Calculated properties

Q: What does DFT (PBEsol) give for MoCu3Se4 (P-43m)?
A: The Hill-averaged Poisson ratio is 0.293, the longitudinal wave speed cL in a polycrystal is 3.138 km/s, the transverse elastic wave velocity in the polycrystal is 1.697 km/s and the θD from the mean sound velocity is 204.5 K.

Q: What does DFT (PBEsol) give for InSbTe₂ (P4/mmm) (remark: doubtful)?
A: The Hill-averaged Poisson ratio is 0.374, the longitudinal wave speed cL in a polycrystal is 3.233 km/s, the transverse elastic wave velocity in the polycrystal is 1.451 km/s and the θD from the mean sound velocity is 157.0 K.

Q: What does DFT (PBEsol) give for Hf₄S (Pm3̄m)?
A: The Hill-averaged Poisson ratio is 0.265, the longitudinal wave speed cL in a polycrystal is 4.510 km/s, the transverse elastic wave velocity in the polycrystal is 2.549 km/s and the θD from the mean sound velocity is 305.0 K.

Task: estimate the DFT (PBEsol) result for Pd₂PtCo (Pmmm).
Answer: Hill-averaged Poisson ratio 0.330, longitudinal wave speed cL in a polycrystal 4.958 km/s, transverse elastic wave velocity in the polycrystal 2.501 km/s and θD from the mean sound velocity 347.6 K

Task: estimate the vdW-DF2 result for BiBaO₃ (Pm3̄m) (at 2 GPa).
Answer: Hill-averaged Poisson ratio 0.269, longitudinal wave speed cL in a polycrystal 4.968 km/s, transverse elastic wave velocity in the polycrystal 2.793 km/s and θD from the mean sound velocity 354.2 K

Task: estimate the HSEsol+SOC result for Ti3GaC (Pm-3m).
Answer: Hill-averaged Poisson ratio 0.232, longitudinal wave speed cL in a polycrystal 7.914 km/s, transverse elastic wave velocity in the polycrystal 4.676 km/s and θD from the mean sound velocity 643.4 K

Q: What does DFT (PBEsol) give for RhBaRbF₆ (F4̄3m)?
A: The Hill-averaged Poisson ratio is 0.298, the longitudinal wave speed cL in a polycrystal is 3.543 km/s, the transverse elastic wave velocity in the polycrystal is 1.901 km/s and the θD from the mean sound velocity is 254.1 K.

Q: What does hybrid DFT (HSE06) give for AgCs₂SiBr₅Cl (I4mm)?
A: The Hill-averaged Poisson ratio is 0.294, the longitudinal wave speed cL in a polycrystal is 2.331 km/s, the transverse elastic wave velocity in the polycrystal is 1.258 km/s and the θD from the mean sound velocity is 131.2 K.

Q: What does DFT (PBEsol) give for SnCaS₃ (Pm3̄m) (at 12 GPa)?
A: The Hill-averaged Poisson ratio is 0.349, the longitudinal wave speed cL in a polycrystal is 6.455 km/s, the transverse elastic wave velocity in the polycrystal is 3.111 km/s and the θD from the mean sound velocity is 376.5 K.

Q: What does DFT (r2SCAN) give for Hf7AlN2 (Fm-3m) (on the lattice of Ti7AlN2)?
A: The Hill-averaged Poisson ratio is 0.326, the longitudinal wave speed cL in a polycrystal is 5.855 km/s, the transverse elastic wave velocity in the polycrystal is 2.977 km/s and the θD from the mean sound velocity is 410.5 K.

Q: What does DFT (r2SCAN) give for SnBa₃O₅ (P4̄3m) (on the lattice of Ba3GeO5)?
A: The Hill-averaged Poisson ratio is 0.408, the longitudinal wave speed cL in a polycrystal is 4.554 km/s, the transverse elastic wave velocity in the polycrystal is 1.792 km/s and the θD from the mean sound velocity is 225.8 K.

Task: estimate the DFT (PBEsol) result for AlFeRu₂ (Fm3̄m) (remark: not the ground state).
Answer: Hill-averaged Poisson ratio 0.277, longitudinal wave speed cL in a polycrystal 6.638 km/s, transverse elastic wave velocity in the polycrystal 3.689 km/s and θD from the mean sound velocity 522.6 K

Task: estimate the DFT (r2SCAN) result for WCr₆Si (Pm3̄).
Answer: Hill-averaged Poisson ratio 0.313, longitudinal wave speed cL in a polycrystal 6.804 km/s, transverse elastic wave velocity in the polycrystal 3.553 km/s and θD from the mean sound velocity 515.2 K

Q: What does hybrid DFT (HSE06) give for GaHf₄S₈ (F4̄3m) (on the lattice of Ti4GaS8)?
A: The Hill-averaged Poisson ratio is 0.368, the longitudinal wave speed cL in a polycrystal is 4.901 km/s, the transverse elastic wave velocity in the polycrystal is 2.243 km/s and the θD from the mean sound velocity is 283.7 K.

Task: estimate the DFT (PBEsol) result for SnAuZr₆ (Pm3̄).
Answer: Hill-averaged Poisson ratio 0.271, longitudinal wave speed cL in a polycrystal 4.920 km/s, transverse elastic wave velocity in the polycrystal 2.758 km/s and θD from the mean sound velocity 332.4 K

Task: estimate the DFT (r2SCAN) result for TaKO₃ (Pm3̄m).
Answer: Hill-averaged Poisson ratio 0.234, longitudinal wave speed cL in a polycrystal 7.458 km/s, transverse elastic wave velocity in the polycrystal 4.395 km/s and θD from the mean sound velocity 621.4 K
In experiments on it, the Poisson's ratio is 0.27 and the Debye temperature is 311 K (single crystal).

Q: What does DFT (PBEsol) give for CuFe (P4/mmm)?
A: The Hill-averaged Poisson ratio is 0.338, the longitudinal wave speed cL in a polycrystal is 5.367 km/s, the transverse elastic wave velocity in the polycrystal is 2.657 km/s and the θD from the mean sound velocity is 395.9 K.

Q: What does DFT (PBEsol) give for NbTi₃N (Pm3̄m) (on the lattice of Hf3NbN)?
A: The Hill-averaged Poisson ratio is 0.254, the longitudinal wave speed cL in a polycrystal is 5.312 km/s, the transverse elastic wave velocity in the polycrystal is 3.051 km/s and the θD from the mean sound velocity is 391.8 K.

Task: estimate the DFT (r2SCAN) result for Nb6NiCu (Pm-3).
Answer: Hill-averaged Poisson ratio 0.311, longitudinal wave speed cL in a polycrystal 5.811 km/s, transverse elastic wave velocity in the polycrystal 3.041 km/s and θD from the mean sound velocity 398.3 K

Task: estimate the DFT (r2SCAN) result for SnCr₃ (Pm3̄n).
Answer: Hill-averaged Poisson ratio 0.300, longitudinal wave speed cL in a polycrystal 6.397 km/s, transverse elastic wave velocity in the polycrystal 3.421 km/s and θD from the mean sound velocity 478.3 K

Task: estimate the optB88-vdW result for Cd₃SbI₃ (Pm3̄m).
Answer: Hill-averaged Poisson ratio 0.305, longitudinal wave speed cL in a polycrystal 3.149 km/s, transverse elastic wave velocity in the polycrystal 1.668 km/s and θD from the mean sound velocity 172.5 K

Task: estimate the DFT (r2SCAN) result for FeCrV₂ (Fm3̄m).
Answer: Hill-averaged Poisson ratio 0.292, longitudinal wave speed cL in a polycrystal 7.445 km/s, transverse elastic wave velocity in the polycrystal 4.033 km/s and θD from the mean sound velocity 589.2 K

Q: What does DFT (r2SCAN) give for SnW₃ (Pm3̄n)?
A: The Hill-averaged Poisson ratio is 0.298, the longitudinal wave speed cL in a polycrystal is 5.026 km/s, the transverse elastic wave velocity in the polycrystal is 2.694 km/s and the θD from the mean sound velocity is 350.5 K.

Task: estimate the DFT (PBEsol) result for Ga₄LaCa (F4̄3m).
Answer: Hill-averaged Poisson ratio 0.278, longitudinal wave speed cL in a polycrystal 4.206 km/s, transverse elastic wave velocity in the polycrystal 2.334 km/s and θD from the mean sound velocity 283.0 K

Q: What does vdW-DF2 give for rock-salt KCl (Fm-3m)?
A: The Hill-averaged Poisson ratio is 0.278, the longitudinal wave speed cL in a polycrystal is 4.459 km/s, the transverse elastic wave velocity in the polycrystal is 2.474 km/s and the θD from the mean sound velocity is 259.5 K.
When it is measured, the Poisson's ratio is 0.276 (rock salt, single crystal, 297 K, Hill average of single-crystal elastic constants, resonance), the longitudinal speed of sound is 3.929 km/s (rock salt, single crystal, 298 K, Hill average of single-crystal elastic constants, ultrasonic pulse), the transverse speed of sound is 2.18 km/s (sylvite) and the Debye temperature is 230 K (sylvite).

Task: estimate the DFT (r2SCAN) result for ZrCu4Cd (F-43m) (on the lattice of ZrCu4Zn).
Answer: Hill-averaged Poisson ratio 0.304, longitudinal wave speed cL in a polycrystal 5.581 km/s, transverse elastic wave velocity in the polycrystal 2.963 km/s and θD from the mean sound velocity 413.4 K

Q: What does optB88-vdW give for half-Heusler SnInLi (F4̄3m)?
A: The Hill-averaged Poisson ratio is 0.237, the longitudinal wave speed cL in a polycrystal is 3.446 km/s, the transverse elastic wave velocity in the polycrystal is 2.024 km/s and the θD from the mean sound velocity is 223.0 K.

Q: What does hybrid DFT (HSE06) give for PdK₂F₆ (Fm3̄m)?
A: The Hill-averaged Poisson ratio is 0.295, the longitudinal wave speed cL in a polycrystal is 3.039 km/s, the transverse elastic wave velocity in the polycrystal is 1.637 km/s and the θD from the mean sound velocity is 214.8 K.

Q: What does DFT (r2SCAN) give for SC16 GaAs (Pa3̄) (remark: doubtful: two programs disagree under PBEsol)?
A: The Hill-averaged Poisson ratio is 0.201.
As measured, GaAs (F-43m) has a Poisson's ratio of 0.24.

Q: What does DFT (r2SCAN) give for Cs3SO4F (P-43m)?
A: The Hill-averaged Poisson ratio is 0.309, the longitudinal wave speed cL in a polycrystal is 3.252 km/s, the transverse elastic wave velocity in the polycrystal is 1.710 km/s and the θD from the mean sound velocity is 199.7 K.

Q: What does DFT (PBEsol) give for B4As3P (P-43m)?
A: The Hill-averaged Poisson ratio is 0.149, the empirical Vickers hardness estimate is 20.43 GPa, the longitudinal wave speed cL in a polycrystal is 8.318 km/s, the transverse elastic wave velocity in the polycrystal is 5.340 km/s and the θD from the mean sound velocity is 741.1 K.

Task: estimate the SG4 result for CdNiC₆N₆ (Fm3̄m).
Answer: Hill-averaged Poisson ratio 0.393